First-principles data

Crystal, Space group, Case, Functional, Remark, Result
TiAl3, I4/mmm, "N trapped at a vacancy of Al, the lowest of the inequivalent Al sites, N next to 3 Al and 2 Ti, including the vacancy's formation, N taken from N2 gas, removed Al referred to the pure element", PBEsol on rescaled r2SCAN geometries, not checked against measurements, E_sol (no ZPE) 0.52 eV; E_sol incl. r2SCAN ZPE 0.53 eV
NbN, "P-6m2, #187", "Mo substituting for Nb (Mo_Nb), rich limits from the elemental reference phases or the onset of spontaneous vacancy formation, neglecting secondary compound phases", RPBE on r2SCAN geometries, not checked against measurements, dissolution energy of Mo from bulk Mo (Nb-rich) 1.23 eV; dissolution energy of Mo from bulk Mo (N-rich) -0.68 eV
organosilicate glass (SiCOH) with CH3/Si = 1/3 (Si30C10O55H30 model), -, "one H2O molecule, site of lowest insertion energy in one supercell, nearest atom of the unperturbed glass 2.47 Å from its center, tightest contact H–O 1.90 Å", r2SCAN on r2SCAN+rVV10 geometries, not checked against measurements; the glass is a bond-switching model, "gas insertion energy E_ins (w.r.t. the free gas, negative for binding) -0.34 eV"
HfSiO4 with an amorphous structure, -, "one triplet O2 molecule, deepest energy well in a single cell, centered 2.92 Å from the closest atom of the undisturbed matrix, with a closest O–O contact of 2.89 Å", r2SCAN+rVV10, not checked against measurements; a learned potential made the glass; the search can miss sites where the gas takes an electron or reacts, "gas insertion energy E_ins (w.r.t. the free gas, negative for binding) -0.36 eV; zero-point energy correction to the solution energy 0.03 eV"
an extra K atom in organosilicate glass (SiCOH) with one methyl group to three Si, -, "charge +1, Fermi level at mid-gap, mean over cells' lowest sites", PBEsol on r2SCAN geometries, not checked against measurements; the glass is a bond-switching model, formation energy in the K-rich limit (bulk K reference) -1.74 eV; solution energy referenced to the isolated K atom -2.67 eV
densified a-SiO2, -, "one Ar atom, site of lowest insertion energy in one supercell, nearest atom of the unperturbed glass 2.98 Å from its center, tightest contact Ar–O 3.06 Å", r2SCAN+rVV10, not checked against measurements; the glass is a bond-switching model, "gas insertion energy E_ins (w.r.t. the free gas, negative for binding) -0.26 eV; zero-point energy correction to the solution energy 0.02 eV"
organosilicate glass (SiCOH) with one methyl group to each Si (modelled as Si22C22O33H66), -, "one CH4 molecule, at one cell's lowest site, centred 2.1 Å from the nearest atom of the undisturbed glass, closest contact H to H 2.43 Å", PBE0-D3(BJ) on r2SCAN+rVV10 geometries, not checked against measurements; the glass is a bond-switching model, "gas insertion energy E_ins (w.r.t. the free gas, negative for binding) -0.23 eV"
single interstitial Al atom in a-CaMgSi2O6, -, "in charge state +2, E_F = (E_VBM + E_CBM)/2, averaged over the most favourable site per cell", HSE06 on r2SCAN geometries, not checked against measurements; a learned potential made the glass; charge or spin leaves the guest in some cells, solution energy referenced to the isolated Al atom -4.59 eV
an extra Ir atom in amorphous Si3N4, -, "charge -1, Fermi level at mid-gap, mean over cells' lowest sites", HSE06 on r2SCAN geometries, not checked against measurements; a learned potential made the glass; the guest binds to a flaw of the glass in some cells; the glass settled further in some cells, solution energy referenced to the isolated Ir atom -4.75 eV
IrO2, "P42/mnm, #136", "F in an interstitial position (F_i), F absorbed from F2 gas into its preferred site, coordinated to 2 Ir and 6 O", r2SCAN, not checked against measurements, E_sol (no ZPE) 1.88 eV; zero-point-corrected energy of solution ΔE_sol 1.93 eV
Si42C10O64 model of amorphous silicon oxycarbide containing 9 at.% carbon and no hydrogen, -, "one HCl molecule, site of lowest insertion energy in one supercell, nearest atom of the unperturbed glass 3.29 Å from its center, tightest contact H–O 2.17 Å", PBE0-D3(BJ) on r2SCAN+rVV10 geometries, "not checked against measurements; the glass is a bond-switching model; for the intact gas, which may also react with the glass", "gas insertion energy E_ins (w.r.t. the free gas, negative for binding) -0.48 eV"
methyl-terminated OSG (SiCOH) with Me/Si ≈ 0.67 (Si27C18O45H54 cell), -, "one NO molecule, site of lowest insertion energy in one supercell, nearest atom of the unperturbed glass 2.84 Å from its center, tightest contact N–H 2.65 Å", r2SCAN on r2SCAN+rVV10 geometries, not checked against measurements; the glass is a bond-switching model; the search can miss sites where the gas takes an electron or reacts, "gas insertion energy E_ins (w.r.t. the free gas, negative for binding) -0.12 eV"